Computed values

The recoil ejection of HfF from the surface of rearranged form of amorphous HfO2 with F, then modified (O replaced by 2 F: 0.8 per nm²) (HfF launched outward along the surface normal with 16.41 eV, all its atoms at one velocity, 2 Hf-O and 5 Hf-F surface bonds, Hf 1.77 Å below the highest atom, 1.19 nm² cell at 0 K, single run, the outgoing fragment being the kicked atoms with any ligands still hanging on, minus any that broke away) was studied in r2SCAN molecular dynamics (remark: may be off, as the trajectory didn't conserve energy well; a learned potential made the glass), where its peak binding force on the escaping fragment equals 6.87 eV/Å and its Δz of the departing fragment at the maximum restoring force equals 1.18 Å.